Relaxed structures from a DFT study of these cases:
- the (103)[010] symmetric tilt grain boundary in C11b MoSi2; pulled along its normal at 0 K with the lateral lattice held, 36-site bicrystal 3.2 Å across at its narrowest with boundaries 12 Å apart
- a perfect crystal of C11b MoSi2; pulled normal to (103) at 0 K with the lateral lattice held and no shear, in its smallest cell

They can include metastable forms, forms that only their symmetry keeps from distorting, and reference structures, such as a clean host or a free molecule. Many lattices were held, and may come from another functional. Learned potentials proposed many of the starting structures, and made any amorphous part.

A periodic cell (1 Mo and 2 Si atoms), relaxed in r2SCAN with the lattice held, which leaves a tensile stress of 39.9 GPa along z:
3
Lattice="0 -2.4847 2.4167 3.2037 0 0 1.6018 3.7115 2.4167" pbc="T T T"
Mo 0 0 0
Si 1.602 -0.41 2.242
Si 3.204 1.637 2.591

A periodic cell (1 Mo and 2 Si atoms), relaxed in r2SCAN with the lattice held, which leaves a tensile stress of 40.4 GPa along z:
3
Lattice="0 -2.4847 2.4016 3.2037 0 0 1.6018 3.7115 2.4016" pbc="T T T"
Mo 0 0 0
Si 1.602 -0.414 2.243
Si 3.204 1.64 2.56

A periodic cell (1 Mo and 2 Si atoms), relaxed in PBEsol with the lattice held, which leaves a compressive stress of 0.3 GPa along z:
3
Lattice="0 -2.4795 2.0181 3.197 0 0 1.5985 3.7037 2.0181" pbc="T T T"
Mo 0 0 0
Si 1.598 -0.427 2.008
Si 3.197 1.651 2.028

A periodic cell (1 Mo and 2 Si atoms), relaxed in PBEsol with the lattice held, which leaves a tensile stress of 13.2 GPa along z:
3
Lattice="0 -2.4795 2.0787 3.197 0 0 1.5985 3.7037 2.0787" pbc="T T T"
Mo 0 0 0
Si 1.598 -0.426 2.062
Si 3.197 1.651 2.095

A periodic cell (1 Mo and 2 Si atoms), relaxed in PBEsol with the lattice held, which leaves a tensile stress of 23.8 GPa along z:
3
Lattice="0 -2.4795 2.1392 3.197 0 0 1.5985 3.7037 2.1392" pbc="T T T"
Mo 0 0 0
Si 1.598 -0.427 2.114
Si 3.197 1.651 2.164

A periodic cell (1 Mo and 2 Si atoms), relaxed in PBEsol with the lattice held, which leaves a tensile stress of 31.6 GPa along z:
3
Lattice="0 -2.4795 2.1998 3.197 0 0 1.5985 3.7037 2.1998" pbc="T T T"
Mo 0 0 0
Si 1.598 -0.428 2.164
Si 3.197 1.653 2.235

A periodic cell (1 Mo and 2 Si atoms), relaxed in PBEsol with the lattice held, which leaves a tensile stress of 37.0 GPa along z:
3
Lattice="0 -2.4795 2.2603 3.197 0 0 1.5985 3.7037 2.2603" pbc="T T T"
Mo 0 0 0
Si 1.599 -0.429 2.211
Si 3.197 1.654 2.309

A periodic cell (1 Mo and 2 Si atoms), relaxed in PBEsol with the lattice held, which leaves a tensile stress of 40.1 GPa along z:
3
Lattice="0 -2.4795 2.3209 3.197 0 0 1.5985 3.7037 2.3209" pbc="T T T"
Mo 0 0 0
Si 1.599 -0.428 2.249
Si 3.197 1.652 2.393

A periodic cell (1 Mo and 2 Si atoms), relaxed in PBEsol with the lattice held, which leaves a tensile stress of 40.6 GPa along z:
3
Lattice="0 -2.4795 2.4419 3.197 0 0 1.5985 3.7037 2.4419" pbc="T T T"
Mo 0 0 0
Si 1.598 -0.414 2.28
Si 3.197 1.639 2.604

A periodic cell (1 Mo and 2 Si atoms), relaxed in PBEsol with the lattice held, which leaves a tensile stress of 38.6 GPa along z:
3
Lattice="0 -2.4795 2.5025 3.197 0 0 1.5985 3.7037 2.5025" pbc="T T T"
Mo 0 0 0
Si 1.598 -0.402 2.276
Si 3.197 1.626 2.729

A periodic cell (1 Mo and 2 Si atoms), relaxed in PBEsol with the lattice held, which leaves a tensile stress of 35.7 GPa along z:
3
Lattice="0 -2.4795 2.563 3.197 0 0 1.5985 3.7037 2.563" pbc="T T T"
Mo 0 0 0
Si 1.599 -0.387 2.269
Si 3.197 1.611 2.857

A periodic cell (1 Mo and 2 Si atoms), relaxed in PBEsol with the lattice held, which leaves a tensile stress of 41.1 GPa along z:
3
Lattice="0 -2.4795 2.4117 3.197 0 0 1.5985 3.7037 2.4117" pbc="T T T"
Mo 0 0 0
Si 1.598 -0.42 2.279
Si 3.197 1.644 2.545

A periodic cell (1 Mo and 2 Si atoms), relaxed in PBEsol with the lattice held, which leaves a tensile stress of 41.2 GPa along z:
3
Lattice="0 -2.4795 2.3965 3.197 0 0 1.5985 3.7037 2.3965" pbc="T T T"
Mo 0 0 0
Si 1.598 -0.422 2.277
Si 3.197 1.646 2.516

A periodic cell (1 Mo and 2 Si atoms), relaxed in RPBE with the lattice held, which leaves a compressive stress of 0.0 GPa along z:
3
Lattice="0 -2.507 2.0406 3.2325 0 0 1.6163 3.7449 2.0406" pbc="T T T"
Mo 0 0 0
Si 1.616 -0.431 2.031
Si 3.233 1.669 2.05

A periodic cell (1 Mo and 2 Si atoms), relaxed in RPBE with the lattice held, which leaves a tensile stress of 12.3 GPa along z:
3
Lattice="0 -2.507 2.1018 3.2325 0 0 1.6163 3.7449 2.1018" pbc="T T T"
Mo 0 0 0
Si 1.616 -0.431 2.085
Si 3.233 1.669 2.119

A periodic cell (1 Mo and 2 Si atoms), relaxed in RPBE with the lattice held, which leaves a tensile stress of 21.8 GPa along z:
3
Lattice="0 -2.507 2.163 3.2325 0 0 1.6163 3.7449 2.163" pbc="T T T"
Mo 0 0 0
Si 1.616 -0.431 2.137
Si 3.233 1.669 2.189

A periodic cell (1 Mo and 2 Si atoms), relaxed in RPBE with the lattice held, which leaves a tensile stress of 28.8 GPa along z:
3
Lattice="0 -2.507 2.2242 3.2325 0 0 1.6163 3.7449 2.2242" pbc="T T T"
Mo 0 0 0
Si 1.616 -0.432 2.188
Si 3.233 1.67 2.261

A periodic cell (1 Mo and 2 Si atoms), relaxed in RPBE with the lattice held, which leaves a tensile stress of 33.4 GPa along z:
3
Lattice="0 -2.507 2.2854 3.2325 0 0 1.6163 3.7449 2.2854" pbc="T T T"
Mo 0 0 0
Si 1.617 -0.433 2.234
Si 3.232 1.671 2.337

A periodic cell (1 Mo and 2 Si atoms), relaxed in RPBE with the lattice held, which leaves a tensile stress of 36.0 GPa along z:
3
Lattice="0 -2.507 2.3467 3.2325 0 0 1.6163 3.7449 2.3467" pbc="T T T"
Mo 0 0 0
Si 1.617 -0.43 2.269
Si 3.232 1.668 2.424

A periodic cell (1 Mo and 2 Si atoms), relaxed in RPBE with the lattice held, which leaves a tensile stress of 35.8 GPa along z:
3
Lattice="0 -2.507 2.4691 3.2325 0 0 1.6163 3.7449 2.4691" pbc="T T T"
Mo 0 0 0
Si 1.616 -0.413 2.292
Si 3.233 1.651 2.646

A periodic cell (1 Mo and 2 Si atoms), relaxed in RPBE with the lattice held, which leaves a tensile stress of 33.7 GPa along z:
3
Lattice="0 -2.507 2.5303 3.2325 0 0 1.6163 3.7449 2.5303" pbc="T T T"
Mo 0 0 0
Si 1.616 -0.398 2.285
Si 3.233 1.636 2.775

A periodic cell (1 Mo and 2 Si atoms), relaxed in RPBE with the lattice held, which leaves a tensile stress of 30.9 GPa along z:
3
Lattice="0 -2.507 2.5915 3.2325 0 0 1.6163 3.7449 2.5915" pbc="T T T"
Mo 0 0 0
Si 1.616 -0.382 2.277
Si 3.232 1.62 2.906

A periodic cell (1 Mo and 2 Si atoms), relaxed in RPBE with the lattice held, which leaves a tensile stress of 36.5 GPa along z:
3
Lattice="0 -2.507 2.4385 3.2325 0 0 1.6163 3.7449 2.4385" pbc="T T T"
Mo 0 0 0
Si 1.616 -0.419 2.292
Si 3.233 1.657 2.585

A periodic cell (1 Mo and 2 Si atoms), relaxed in RPBE with the lattice held, which leaves a tensile stress of 36.7 GPa along z:
3
Lattice="0 -2.507 2.4232 3.2325 0 0 1.6163 3.7449 2.4232" pbc="T T T"
Mo 0 0 0
Si 1.616 -0.422 2.292
Si 3.233 1.66 2.554
